Calculated properties

low-density amorphous structure of InGaZnO4 at 5.53 grams per cubic centimetre, Zn atom (bonded to 5 O; 3.82 Å from the defect) at an O vacancy (charge +2; the missing O was bonded to 1 Ga and 3 Zn; nearest metals Ga at 2.3 Å, Zn at 2.6 Å, Zn at 3.1 Å, Zn at 3.5 Å and Ga at 3.6 Å) | LAK on r2SCAN geometries (remark: such values missed their lab check; a learned potential made the glass) | quadrupole coupling C_Q of ⁶⁷Zn -27.3 MHz
bare, unpassivated amorphous Al2O3, surface O atom (bonded to 2 Al, and to O of the adsorbate; level with the adsorbate-free surface's top heavy atom) beside adsorbed atomic O, at a coverage of 0.90/nm² | HSE06 ΔSCF on r2SCAN+rVV10 geometries (remark: one small patch, and a learned potential made the glass; less sure, as electrons probably drifted into a level that the hole pulls down) | core-level O 1s binding energy (from the vacuum level of the adsorbate-free surface, calibrated to one measured line) 538.11 eV | core-level O 1s binding-energy shift (relative to the substrate's own line) 1.28 eV